Calculated properties

With PBE, we obtain for Li2VScO4 in P2/m a mean distance from the Sc site to its 6 nearest neighbours of 2.106 Å.
With PBE, we obtain for thortveitite (Sc2Si2O7) in C2/m a mean distance from the Sc site to its 6 nearest neighbours of 2.139 Å.
Calculations on Na2LiSc3S6 in P2/m with PBE yield a mean distance from the Sc site to its 6 nearest neighbours of 2.653 Å.
Calculations on Ge2Sc2STe4 in Cm with PBE yield a mean distance from the Sc site to its 6 nearest neighbours of 2.901 Å.
Calculations on ScSbTe3 in Cc with PBE yield a mean distance from the Sc site to its 6 nearest neighbours of 2.988 Å.
Calculations on SnGeScSb3Te8 in Pm with r²SCAN yield a mean distance from the Sc site to its 6 nearest neighbours of 3.004 Å.
Calculations on ordered Sc0.125Ga0.125Al0.75N in C2/m with PBEsol yield a mean distance from the Sc site to its 6 nearest neighbours of 2.121 Å.
Calculations on ScGaO3 in C2/m with PBE yield a mean distance from the Sc site to its 6 nearest neighbours of 2.142 Å.
Calculations on Ga3ScO6 in Cm with PBEsol yield a mean distance from the Sc site to its 6 nearest neighbours of 2.097 Å.
With r²SCAN, we obtain for ScPb2TaO6 in C2/m a mean distance from the Sc site to its 6 nearest neighbours of 2.115 Å.
Calculations on ordered Sc2Se1.5Te1.5 in C2/m with rev-vdW-DF2 yield a mean distance from the Sc site to its 6 nearest neighbours of 2.832 Å.
Calculations on ScAlNb2O8 in Cm with r²SCAN yield a mean distance from the Sc site to its 6 nearest neighbours of 2.074 Å.
With PBEsol, we obtain for Pb2Sc2Te5 in Cm a mean distance from the Sc site to its 6 nearest neighbours of 2.972 Å.